DFT results

Crystal & Symmetry & Theory & Remark & ΔE$_{f}$ [eV/atom] & measured \\
\hline
VMo2C2 & R-3m & RPA@PBEsol & doubtful: it includes the strain energy of another functional's geometry & -0.25 & - \\
tetragonal WOBr$_{4}$ & I4 & DFT-HSE06 & doubtful: it includes the strain energy of another functional's geometry & -0.93 & formation enthalpy = -130.1 kcal/mol (298 K) \\
cubic Cu-Co-Sn compound Cu$_{2}$CoSn & F$\bar{4}$3m & DFT-r2SCAN & doubtful: a missing or small moment may come from starting with too little spin, or none & 0.19 & - \\
hexagonal AsS & P6$_{3}$mc & rev-vdW-DF2 & - & 0.30 & As4S4 (realgar, P21/c): formation enthalpy = -33.533 kcal/mol (298 K) \\
tetragonal Ag$_{3}$Ba$_{2}$Se$_{2}$S$_{2}$ & I4/mmm & DFT-HSE06 & doubtful: it includes the strain energy of another functional's geometry & -1.05 & - \\
trigonal Cr$_{2}$NbTe$_{6}$ (chromium niobium telluride) & P$\bar{3}$1m & DFT-PBEsol & not the ground state & -0.21 & - \\
Ir3NiGe4 & Pm & MACE-MPA-0 (machine-learned potential) & - & -0.33 & - \\
tetragonal SrAg$_{2}$F$_{8}$ (strontium silver fluoride) & I422 & PET-MAD-S 1.6 (machine-learned potential) & - & -2.05 & - \\
SrMnWO6 & P312 & BEEF-vdW & - & -2.36 & - \\
orthorhombic BiAg$_{2}$AsSe$_{4}$ & Imma & DFT (LDA) & doubtful: it includes the strain energy of another functional's geometry & -0.09 & - \\
tetragonal LaPt$_{5}$As (lanthanum platinum arsenide) & P4/mmm & OFR2 & - & -0.60 & - \\
rhombohedral BaNi$_{2}$Si (barium nickel silicide) & R3m & vdW-DF2 & doubtful: it includes the strain energy of another functional's geometry & -0.31 & - \\
tetragonal Ba-Ag-Sn compound BaAgSn$_{6}$ & P4/mmm & DFT-r2SCAN & - & -0.14 & - \\
hexagonal W-Ni compound WNi$_{3}$ & P6$_{3}$/mmc & DFT-HSE06 & doubtful: it includes the strain energy of another functional's geometry & 0.14 & - \\
Pd4Cd3Al & I4/mmm & MACE-MPA-0 (machine-learned potential) & - & -0.51 & - \\
SnHg4Se2Te3 & R3m & PET-MAD-S 1.6 (machine-learned potential) & - & -0.13 & - \\
MgSiB4 & P6/mmm & PET-MAD-S 1.6 (machine-learned potential) & - & 0.18 & - \\
tetragonal TiOF$_{2}$ & P4/mmm & DFT (LDA) & - & -3.53 & - \\
Ru2NiPdSi2 & P4/mmm & DFT-HSE06 & - & -0.39 & - \\
tetragonal Ir-Ru compound IrRu$_{8}$ & I4/mmm & AM05 & doubtful: it includes the strain energy of another functional's geometry & 0.08 & - \\
tetragonal SnGe$_{9}$Si$_{2}$ & P$\bar{4}$m2 & DFT-PBEsol & - & 0.03 & - \\
trigonal Au-In-Sn compound Au$_{2}$In$_{2}$Sn & P3m1 & DFT-PBEsol & - & -0.06 & - \\
rhombohedral AuPb$_{2}$O$_{2}$I & R$\bar{3}$m & DFT (LDA) & - & -0.89 & - \\
Ir3GaB & R-3m & MACE-MPA-0 (machine-learned potential) & - & -0.25 & - \\